{"formula": "orthorhombic ZnCd4S2Se3", "sg": "Imm2", "xc": "DFT-LDA", "electron effective mass m* [m_e]": 0.07}
{"formula": "tetragonal SnZn4Se5", "sg": "I-4", "xc": "r²SCAN+SOC", "electron effective mass m* [m_e]": 0.58}
{"formula": "Mg3Zn3HfO8", "sg": "C2/m", "xc": "DFT (PBEsol)", "electron effective mass m* [m_e]": 0.27}
{"formula": "trigonal YAgSe2", "sg": "P-3m1", "xc": "DFT (PBEsol)", "electron effective mass m* [m_e]": 0.42}
{"formula": "ZrTiSn2C4", "sg": "P3m1", "xc": "hybrid DFT (HSE06)", "remark": "doubtful", "electron effective mass m* [m_e]": 0.50}
{"formula": "monoclinic Cd3Al3Sb2AsSe3", "sg": "Cm", "xc": "DFT (PBEsol)", "electron effective mass m* [m_e]": 0.08}
{"formula": "tetragonal BeCdZn2Te4", "sg": "P-4m2", "xc": "DFT (PBEsol)", "electron effective mass m* [m_e]": 0.11}
{"formula": "Mg3Nb2O8", "sg": "C2/m", "xc": "SCAN", "remark": "doubtful", "electron effective mass m* [m_e]": 2.54}
{"formula": "ScTlGeCl6", "sg": "P312", "xc": "DFT (PBEsol)", "remark": "doubtful", "electron effective mass m* [m_e]": 3.21}
{"formula": "hexagonal MoWSe2Te2", "sg": "P-6m2", "xc": "DFT (PBEsol)", "electron effective mass m* [m_e]": 0.45}
{"formula": "orthorhombic HgZn3SeTe3", "sg": "Pmm2", "xc": "DFT (PBEsol)", "electron effective mass m* [m_e]": 0.05}
{"formula": "tetragonal MgCuP", "sg": "P4/nmm", "xc": "DFT (r2SCAN)", "electron effective mass m* [m_e]": 0.47}
{"formula": "orthorhombic Sb2O2S", "sg": "Pnnm", "xc": "DFT (PBEsol)", "remark": "doubtful: the gap is so narrow that the bands may be inverted", "electron effective mass m* [m_e]": 0.20}
{"formula": "orthorhombic HfSn2SiO8", "sg": "Cmm2", "xc": "MS0", "electron effective mass m* [m_e]": 0.33}
{"formula": "NaLi2P", "sg": "R3m", "xc": "DFT (r2SCAN)", "electron effective mass m* [m_e]": 0.23}
{"formula": "monoclinic Na2MgZrS4", "sg": "P2/m", "xc": "MS0", "electron effective mass m* [m_e]": 0.61}